ZrTi3Te8 in R-3m by r2SCAN+rVV10 => volume 29.2 Å³/atom
α-HgI2 in P42/nmc, (001) surface, ending in I over Hg, from the bulk band edges by HSE => electron affinity 4.51 eV
NbRhSi in Pnma, no. 62, (001) surface plane, Rh-terminated, with Si beneath by r²SCAN => work function 4.28 eV
BaB2Se4 in Cccm, B vacancy by r2SCAN+rVV10 with HSE06 band edges => emission width at 300 K (electron capture at charge 0) 0.49 eV
ThCr2Si2-type SmIr2Si2, dilute Y impurity by r²SCAN (remark: it replaces Sm; with a chemical potential of -2.93 eV for the replaced atom) => heat of solution from its element -2.94 eV
HfTiN in Cmmm, no. 65, (110) surface plane, terminated by half a plane of N, with Hf beneath by r²SCAN => surface energy 2.72 J/m2
Na2CdCl4 in Pbam, no. 55, (010) surface plane, Cl-terminated, with Cd beneath, from the bulk band edges by r²SCAN => ionization energy 7.77 eV
FeSi2 in Cmce, (001) surface, ending in Fe over 2 Si and, on the other side, ending in 2 Si over 2 Fe by r²SCAN => mean surface energy 2.35 J/m², mean tensile surface stress averaged over directions 1.1 N/m
4H-silicon carbide, N replacing C next to the O interstitial by r²SCAN => metastable transition level above valence band (+1/0) 2.20 eV, metastable transition level above valence band (0/-1) 0.63 eV
SrIrIn4 in Pmma, (100) surface, ending in In over In and SrIrIn and, on the other side, ending in In over SrIrIn by r²SCAN => mean surface energy 1.02 J/m², mean tensile surface stress averaged over directions -0.1 N/m
VNiGe in Pnma, no. 62, (210) surface plane, Ge-terminated, with V beneath by r²SCAN => tensile surface stress averaged over directions 2.0 N/m
Ba3MgTa2O9 (barium magnesium tantalate) in P-3m1, no. 164, Fe replacing Mg by r2SCAN with HSE06 band edges (remark: further charges may be stable) => zero phonon line (hole capture at charge 0) 3.06 eV, relaxation energy (hole capture at charge 0) 0.81 eV, mean phonon energy (hole capture at charge 0) 83 meV, lower bound on the Huang Rhys factor (hole capture at charge 0) 9.7, classical barrier to nonradiative capture (hole capture at charge 0) 1.57 eV, emission peak if radiative (hole capture at charge 0) 2.25 eV